First-principles data

When a missing oxygen atom in sinoite (Si2N2O) (net magnetization 0 μB (q = 0), 1 μB (q = -1)) is calculated with DD-r²SCAN, the (-1/0) level relative to the valence band maximum is 6.68 eV and the (-1/0) level's depth below the conduction band minimum is 1.37 eV.

We ran PBEsol on r²SCAN geometries on an Mg atom dissolved interstitially in amorphous MgAl2O4 (averaged over cells with only the lowest-energy site of each counted) (remark: not checked against measurements; a learned potential made the glass; charge or spin leaves the guest in some cells; a charge between them is left out, as it didn't stay on the guest) and found that its (0/+2) level relative to the valence band maximum is 3.10 eV.

When a zirconium dopant on a carbon site in 3C-SiC is calculated with HSE06 (remark: less sure for a partly filled d or f shell; a charge may not be stable), the (+3/+4) level relative to the valence band maximum is 0.11 eV, the (+3/+4) level's depth below the conduction band minimum is 2.12 eV, the (+1/+2) level relative to the valence band maximum is 1.44 eV, the (+1/+2) level's depth below the conduction band minimum is 0.79 eV, the (0/+1) level relative to the valence band maximum is 1.53 eV and the (0/+1) level's depth below the conduction band minimum is 0.69 eV.

We ran HSE06 on P on N's site in beta-Si3N4 (P63/m) (on the N site with 3 Si neighbours at a mean 1.73 Å, net spin 1 μB at charge +1 and 0 μB at charge 0, in a metastable form at charge 0) (remark: one charge is never the lowest (negative U)) and found that its (0/+1) level relative to the valence band maximum is 1.99 eV and its (0/+1) level's depth below the conduction band minimum is 3.78 eV.